Calculated properties

Calculations on the P_Si-C_i associate in 4H-CSi (4H polytype, charge 0, spin 1/2, on the hexagonal site of Si, about Cs symmetry, nucleus: C with 1 C at 1.40 Å, 1 P at 1.67 Å and 2 Si at 1.99 to 2.21 Å, part of the defect and with the most spin) with r²SCAN on HSE06 geometries yield a net spin on the atom (in its Voronoi cell) of 0.483 electrons.
Calculations on wurtzite Zn0.67Mg0.33O with Zr on 2.08% of the cation sites and compensating vacancies on 2.08% of the cation sites (stress-free, one quasi-random Zn30Mg16ZrO48 cell) with DFT-LDA (remark: not checked against measurements) yield a static permittivity perpendicular to c (at fixed strain) of 7.68 and a static permittivity along c (at fixed strain) of 10.03.
With ωB97M-V/C-PCM//B3LYP-D4, we obtain for the aqueous cleavage of the Si-O bond of Si(OSiH3)F2-OSiH3 (a cluster model of SiO2) by water (3 further explicit waters, in pure water, associative path) (remark: this method missed its lab check; the change with temperature is unreliable) a log10 of the Eyring rate per bond in s⁻¹ (80 °C, in pure water) of 4.1 and a log10 of the Eyring rate per bond in s⁻¹ (160 °C, in pure water) of 3.9.
With PBEsol on HSE06 geometries, we obtain for the Sn_Si-Zn_Si associate in diamond cubic Si (space group #227) (S = 1/2 center, net charge -1, symmetry ~C3v) a net spin on all the Si atoms of 0.65 electrons, a net spin on all the Sn atoms of 0.23 electrons and a net spin on all the Zn atoms of 0.12 electrons.
Calculations on N at the Σ3 (111)[1-10] symmetric tilt grain boundary in bcc W (substituting on the most compressed W site, one solute atom per 0.70 nm²) with r2SCAN meta-GGA (remark: this method missed its lab check; the solute relaxes over 1 Å off that site) yield a segregation energy from an interstitial site in bulk W (negative if bound) of -1.39 eV.
With a collision-limit estimate on ωB97M(2)//PBE0-D3(BJ), we obtain for the gas-phase reaction ZnCl(NC4H8) → ZnCl + NC4H8 (NC4H8: pyrrolidino) (remark: not checked against measurements) a log10 of an upper bound on the high-pressure rate constant in s⁻¹ (200 °C) of -12.7, a log10 of an upper bound on the high-pressure rate constant in s⁻¹ (300 °C) of -7.2 and a log10 of an upper bound on the high-pressure rate constant in s⁻¹ (400 °C) of -3.4.
With BEEF-vdW on rescaled rev-vdW-DF2 geometries, we obtain for Al_Si in CsCl-type RuSi(110) (Ru/Si termination, site depth 4.2 Å) (remark: the same calculation in rev-vdW-DF2 missed its lab check on pure metals) a substitution energy (Al taken from solid Al, Si returned to solid Si) of -0.49 eV.
With RPBE//r²SCAN+rVV10, we obtain for the reaction AlBr* + F* + HBr(g) → AlBr2* + HF(g) at a top Al atom (originally bonded to 5 F) on amorphous AlF3 (1.39 nm² cell) (remark: not checked against measurements; one site of one small amorphous model) a reaction energy of the ligand's uptake of 0.55 eV.
Calculations on the dissociation of adsorbed RuOF3 into adsorbed RuOF2 and F on Ru(0001) with rev-vdW-DF2 (remark: this method missed its lab check) yield an activation barrier from the adsorbed reactant of 0.34 eV.
With r²SCAN+rVV10, we obtain for the reaction Si-C + NH3 → Si-NH2 + H-C of one molecule with one Si-C bond in amorphous silicon oxycarbide with 9% C and no H (modelled as Si42C10O64) (at one 1.94 Å bond picked for a low transition state, with the attacked Si bonded to 3 O and 1 C, and the leaving C to 4 Si at angles of 106°, 110° and 114° to the bond, at the transition state) (remark: the glass is a bond-switching model) a Bader charge of the attacked Si of 3.22 e, a Bader charge of the leaving C of -2.68 e, a Bader charge of the molecule's N of -1.52 e and a Bader charge of the transferred H of 0.44 e.
Calculations on the reaction HfH2F(g) + e⁻ → HfHF⁺(g) + H⁻(g) + e⁻ with r²SCAN-D4//ωB97X-D3(BJ) (remark: not checked against measurements; a structure keeps a stray imaginary mode) yield a thermochemical threshold energy at 0 K of 9.69 eV.
Calculations on substitutional Mo at the Si site 4.4 Å below the Co/Si-terminated CoSi(100) surface with RPBE on rescaled rev-vdW-DF2 geometries (remark: the same calculation in rev-vdW-DF2 missed its lab check on pure metals; the clean slab may be magnetic) yield a substitution energy (Mo taken from solid Mo, Si returned to solid Si) of 2.00 eV.
Calculations on CH3NH* decomposition to CH3N* + H* over Mo/N-terminated β-Mo2N(001) with rev-vdW-DF2 (remark: not checked against measurements) yield a reaction energy (each species adsorbed separately) of -0.25 eV.
With RPBE//rev-vdW-DF2, we obtain for the reaction H2O* → OH* + H* on Ni/Si-terminated NiSi(111) (remark: not checked against measurements) a reaction energy (each species adsorbed separately) of -1.41 eV.
With detailed balance with unit sticking on RPBE//rev-vdW-DF2, we obtain for the 1,3-cyclohexadiene/Rh(111) adsorption system (chd: 1,3-cyclohexadiene) (remark: the same calculation in rev-vdW-DF2 missed its lab check on binding energies) a log10 of the desorption rate constant in s⁻¹ (200 °C) of 11.0, a log10 of the desorption rate constant in s⁻¹ (300 °C) of 12.2 and a log10 of the desorption rate constant in s⁻¹ (400 °C) of 13.1.
With r²SCAN+rVV10, we obtain for strontium-doped HfO2, monoclinic P21/c polymorph, 3.12% cation-site substitution, 1.56% of O sites vacant as compensation (in-plane lattice fixed to the polar phase's (001) plane at +2% biaxial strain, most stable orientation of this phase, one Hf31SrO63 special quasirandom structure) a mean Bader charge of Sr of 1.59 e, a mean Bader charge of Hf of 2.72 e and a mean Bader charge of O of -1.36 e.
Calculations on the gas-phase reaction Hdmpd → dmpd + H (Hdmpd: 2,4-dimethyl-1,3-pentadiene, dmpd: 2,4-dimethylpentadienyl) with ωB97M-V//PBE0-D3(BJ) (remark: not checked against measurements) yield a reaction enthalpy at 298 K of 350.8 kJ/mol.
With PBEsol ΔSCF on r²SCAN geometries, we obtain for the N_O-Ga_i associate in β-Ga2O3 (space group #12) (charge +2, on the Ga site with 4 O at 1.84 to 1.87 Å and the O site with 3 Ga at 1.84 to 1.94 Å, atom: Ga with 1 N at 1.81 Å, 3 O at 1.85 to 1.90 Å and 1 Ga at 2.53 Å, part of the defect) (remark: such values missed their lab check, which had only other elements) a core-level Ga 2p binding-energy shift (relative to the mean over Ga's sites in the perfect crystal) of 0.93 eV.
Calculations on the gas-phase ligand exchange IrF6 + SiH3N(CH3)2 → Ir(N(CH3)2)F5 + SiH3F with transition-state theory with Eckart tunneling on PW6B95-D3(BJ)//ωB97X-D3(BJ) (remark: not checked against measurements; in ωB97M-V at 300 °C it's limited by collisions, so only an upper bound; needs a change of spin, so may be far slower; overstated, as the saddle lies below the reactants; strong spin-orbit coupling is left out) yield a log10 of the rate constant in cm³ molecule⁻¹ s⁻¹ (100 °C, quartet path, high-pressure limit) of -9.5, a log10 of the rate constant in cm³ molecule⁻¹ s⁻¹ (200 °C, quartet path, high-pressure limit) of -9.5, a log10 of the rate constant in cm³ molecule⁻¹ s⁻¹ (300 °C, quartet path, high-pressure limit) of -9.5 and a log10 of the rate constant in cm³ molecule⁻¹ s⁻¹ (400 °C, quartet path, high-pressure limit) of -9.6.
Calculations on a Ga atom (bonded to 4 O; 2.81 Å from the defect) at interstitial H (charge -1; as H on metal; nearest metals Zn at 1.7 Å, Zn at 1.7 Å, Zn at 2.8 Å, Ga at 2.8 Å and Zn at 3.1 Å) in Ga-Zn-O in the amorphous phase (Ga:Zn at. ratio 1:2) with LAK on r²SCAN geometries (remark: such values missed their lab check; a learned potential made the glass; usually not the lowest form at this charge) yield a quadrupole coupling C_Q of ⁷¹Ga of 29.9 MHz.
Calculations on scandium substituted for aluminum at the symmetrical Σ11 (113)[1-10] tilt boundary in Al3Sc with the L1_2 structure (lowest-energy configuration, 1.11 nm² per antisite atom) with r2SCAN meta-GGA yield a shortest Sc-Al distance from the antisite atom of 2.89 Å, a shortest Sc-Sc distance from the antisite atom of 3.06 Å, a Bader charge of the Sc antisite atom of 1.28 e, a Hirshfeld magnetic moment of the Sc antisite atom of 0.00 μB and a Voronoi volume of the Sc antisite atom of 19.5 Å³.
Calculations on perovskite-phase SrHfO3 with 1 gallium and 1 niobium co-substituted for hafnium in every 8 formula units (lowest arrangement found, stress-free, space group P-1, pseudocubic axes a ≤ b ≤ c, single domain at 0 K and fixed strain) with DFT (PBEsol) (remark: not checked against measurements) yield a permittivity between fields of ±1 MV/cm (along c) of 37.5, a polarization induced by 1 MV/cm (along c) of 3.23 μC/cm² and an energy density stored at 1 MV/cm (along c) of 1.62 J/cm³.
Calculations on the gas-phase dissociative ionization e⁻ + RuCpMe → RuCp + CH3⁺ + 2 e⁻ with PBE0-D3(BJ)//ωB97X-D3(BJ) (remark: not checked against measurements) yield a thermochemical threshold energy at 0 K of 12.87 eV.
Calculations on the reaction Co(acac)3* → Co(CH3C(O)CHC(CH2)O)(acac)2* + H* on Si-terminated CoSi2(111) (acac: acetylacetonate) with RPBE//rev-vdW-DF2 yield an energy of the transition state relative to the gas-phase reactant of 2.49 eV.